Calculated properties

Crystal & Space group & Case & Functional & Remark & Result \\
\hline
intermetallic TaVMoRu & P4mm, No. 99 & - & MACE-MPA-0 (machine-learned potential) & - & lowest zone-center optical phonon frequency (negative if imaginary) 130.0 1/cm \\
intermetallic RuCuZn & P4/nmm, No. 129 & on the lattice of RuCuAl & LAK & - & density of states N(E) averaged over approximately E_F ± 0.2 eV 0.256 states/eV per atom \\
tantalum nickel phosphide TaNiP & P63/mmc, No. 194 & - & DFT (r2SCAN) & - & density of states N(E) averaged over approximately E_F ± 0.2 eV 0.299 states/eV per atom; isotropically averaged Drude plasma energy 2.288 eV; intraband plasma frequency ω_p (E ∥ ab) 2.275 eV; c-axis unscreened plasma energy 2.314 eV; direction-averaged ρλ 26.54 10⁻¹⁶ Ω m²; product of resistivity and electron mean free path in the ab plane 24.74 10⁻¹⁶ Ω m² \\
strontium copper yttrium sulfide SrCuYS3 & Cmcm, No. 63 & - & DFT (r2SCAN) & - & average electron effective mass 0.65 m_e \\
In2GaAsSb2 & P-4m2, No. 115 & at 8 GPa & HISS & - & mean atomic volume 27 Å3/atom \\
copper cobalt iodide Cu2CoI4 & I-42m, No. 121 & - & DFT (r2SCAN) & - & formation enthalpy -0.4 eV per atom \\
ordered Ga0.6Al0.4P0.2Sb0.8 & R3m, No. 160 & - & DFT (LDA) & doubtful: it includes the strain energy of another functional's geometry & formation enthalpy -0.1 eV per atom \\
ScAgCuCd & F-43m & on the lattice of ScAgCuIn & hybrid DFT (HSE06) & without LO-TO splitting & top zone-centre optical mode 211 1/cm \\
SrSnSeTe & Pmm2 & - & DFT (r2SCAN) & - & mean atomic volume 34 Å3/atom \\
B7P2As3Sb2 & R3m, No. 160 & - & DFT (r2SCAN) & - & harmonic average of the effective mass of holes over crystal directions 0.280 m_e \\
IrPTe & P213 & - & DFT (LDA) & - & average electron effective mass 0.57 m_e \\
CuAuMnGeSe4 & I-4, No. 82 & - & hybrid DFT (HSE06) & - & maximum site-projected spin moment 4.568 μ_B \\
ordered Mg0.5Zn0.5RuGa & P-3m1, No. 164 & - & hybrid DFT (HSE06) & - & formation enthalpy -0.3 eV per atom \\
HHgOF & Pnma, No. 62 & - & DFT (r2SCAN) & - & average electron effective mass 0.41 m_e \\
TlGa3Al2Sb6 & P3m1 & - & rev-vdW-DF2 & doubtful: it includes the strain energy of another functional's geometry & formation enthalpy -0.1 eV per atom \\
ordered CdGeP1.5Sb0.5 & C2, No. 5 & - & MS1 & doubtful: it includes the strain energy of another functional's geometry & formation enthalpy 0.0 eV per atom \\